Computed values

the ordered RuGe0.5Si0.5 (001) surface (P21) (slab thickness = 9.5 Å) was studied in LAK, where its electron affinity equals 4.49 eV.
The (110) surface of TiVO4 (C2221) (9.2 Å film) was studied in r2SCAN+D3(BJ) (remark: doubtful: the cells may differ in a second way, such as a distortion that only some of them made, so their differences needn't come from the stated change), where its ionization potential equals 5.25 eV.
A thin film exposing the (110) face of Ca5Zn4Ge (about 10 Å thick, orientation given in the ordered crystal's axes, with lithium in place of the outermost calcium) was studied in HSE, where its work function equals 3.21 eV.
Within B3PW91, ordered Ge0.1875Si0.8125 (Pmm2) is found to have a calculated widest gap near the Fermi level of 1.429 eV and a calculated gap between filled and empty levels of 1.429 eV.
A neutral vacancy on the cobalt sublattice (V_Co) in Fe3Co4Pt (I4/mmm) (32 atoms/cell) was studied in HSE, where its density of states within about 0.4 eV of the Fermi level equals 0.364 states/eV per atom, its spin polarisation near the Fermi level equals -42.94 %, its net spin moment of the cell equals 66.13 μB and its largest spin moment on one atom equals 3.437 μB.
Within r²SCAN, Mg2Cd2Zn4AsTe7 (Cm) (far pair) is found to have an interaction energy of the pair (negative for attraction) of -0.039 eV.
Within optB88-vdW, a fluorine dopant on a carbon site (F_C) in rock-salt HfC (sublattice concentration 1/16) is found to have a density of states within about 0.4 eV of the Fermi level of 0.190 states/eV per atom.
Within SOGGA, Sc substituting for Ca in scheelite-type CaMoO4 (I41/a) (1 in 8) is found to have a net spin moment of the cell of 1.001 μB and a largest spin moment on one atom of 0.289 μB.